First-principles data

Formula & System & Theory & Remark & Common logarithm of the zero-point-corrected back-reaction rate in s⁻¹ at 125 °C & Common logarithm of the zero-point-corrected back-reaction rate in s⁻¹ at 400 °C \\
\hline
SiO$_{2}$ on Si$_{0.5}$Ge$_{0.5}$(001) coherently strained to Si & Si dangling bond (backed by two Si and one Ge, a centre of the Pb family) near the interface, 0.9 Å into the Si0.5Ge0.5 from interface 1, total charge 0, reaction: Si• + HCl → Si-Cl + H & LC-ωPBE + transition-state theory with a kT/h prefactor & one path at one site in one model; a route with other bond changes is lower; the released atom ends up bonded, not free; the products have a lower arrangement; not checked against measurements & 0.7 & 5.9 \\